Simulation summary

Calculations on half-Heusler ScRhTe with HSEsol yield a calculated width of the largest electronic gap close to E$_{F}$ of 0.953 eV and a calculated HOMO-LUMO gap of 0.953 eV. With LDA+SOC, we obtain for the (100) facet of ordered GaP$_{0.6}$As$_{0.4}$ in No. 44 (7.8 Å film) an ionization energy of 5.39 eV. Calculations on O substituting for N in CsC2N2I3 in Pmmn (1 in 8) with r²SCAN yield a substitution energy E$_{sub}$ of -1.68 eV. With GGA-PBEsol, we obtain for Ta substituting for Hf in HfTi4N5 in I4/mmm (1 in 5) a substitution energy E$_{sub}$ of 1.14 eV. With r²SCAN, we obtain for Rb4NiO4 in C2/m a maximum spin magnetic moment on a single atom of 1.028 μ_B. With GGA-PBEsol, we obtain for a neutral In vacancy (site 2 of 2) in Zr12In3Ga in P4/mmm (32-atom cell, from the pure elements) a formation enthalpy of 3.71 eV. Calculations on the (010) facet of PBr$_{5}$ in No. 57 (8.8 Å film) with PBEsol+D3 yield an EA of 4.32 eV. With GGA-PBEsol, we obtain for gold at the niobium position in Nb$_{3}$Ir in No. 223 (1 in 24) (remark: doubtful) a substitution energy E$_{sub}$ of 0.81 eV. Calculations on scandium at the zirconium position in HfZrTiPd$_{4}$As$_{4}$ in No. 6 (1 in 4) with r2SCAN+D3(BJ) (remark: doubtful: it includes the strain energy of another functional's geometry) yield a substitution energy E$_{sub}$ of -0.32 eV. Calculations on cadmium at the yttrium position in tetragonal YSi$_{2}$ (1 in 18) with BLYP (remark: doubtful: it includes the strain energy of another functional's geometry) yield a substitution energy E$_{sub}$ of 3.20 eV. Calculations on the (100) facet of Sr$_{3}$GeO in No. 62 (10.6 Å film) with HISS+SOC yield an ionization energy of 1.98 eV. Calculations on the (110) facet of WVO$_{4}$ in No. 109 (9.4 Å film) with GGA-PBEsol yield a WF of 5.20 eV. With WC, we obtain for a film, in (10$\bar{1}$0) orientation, of Ti$_{2}$Sn (about 8 Å thick, with Pb for the outermost Sn) a WF of 4.18 eV. With LDA, we obtain for Hf2N2O in P21/m (remark: doubtful: it includes the strain energy of another functional's geometry) a ΔE$_{f}$ of -2.54 eV per atom. With HISS, we obtain for SiSe2 in P21/c a calculated width of the largest electronic gap close to E$_{F}$ of 3.673 eV and a calculated HOMO-LUMO gap of 3.673 eV. Measurements on SiSe2 (phase not stated) find a band gap of 2.4 eV. With GGA-PBEsol, we obtain for ordered Mg$_{0.5}$Zn$_{0.5}$S in No. 156 a mean atomic volume of 20.9 A^3/atom. With GGA-PBEsol, we obtain for the (10-10) surface of La3RhAl3Sn2 in P-62m (12.9 Å film) a surface energy σ of 0.95 J/m2. Calculations on SrPtAl6 in P4/mmm with r²SCAN yield a mean atomic volume of 19.9 A^3/atom. With HSE, we obtain for SrBi2SnO6 in R3 a calculated width of the largest electronic gap close to E$_{F}$ of 4.054 eV and a calculated HOMO-LUMO gap of 4.054 eV. Calculations on a neutral hafnium monovacancy in Hf$_{2}$ZrNi$_{4}$Si$_{4}$ in No. 12 (33-atom cell, from the pure elements) with r²SCAN yield a formation enthalpy of 4.20 eV. Calculations on phosphorus at the sulfur position (next to 1 Hf) in Ba$_{2}$HfOS$_{3}$ in No. 71 (1 in 15) with r2SCAN+rVV10 yield a net spin magnetic moment per cell of 1 μ_B and a maximum spin magnetic moment on a single atom of 0.550 μ_B. Calculations on the neutral gold self-interstitial in Ti$_{3}$AuC in No. 221 (40-atom cell, from the pure elements) with r2SCAN+SOC yield a formation enthalpy of 3.36 eV. Calculations on a neutral Ga-on-Mg antisite in Ba2Mg2Ga in C2/c (40-atom cell, from the pure elements) with LDA (remark: doubtful: it includes the strain energy of another functional's geometry) yield a formation enthalpy of -0.46 eV. Calculations on an isolated sheet of GaS$_{2}$ in No. 2 (2 layers) with r2SCAN+D3(BJ) yield a cleavage energy E$_{cl}$ of 0.30 J/m2.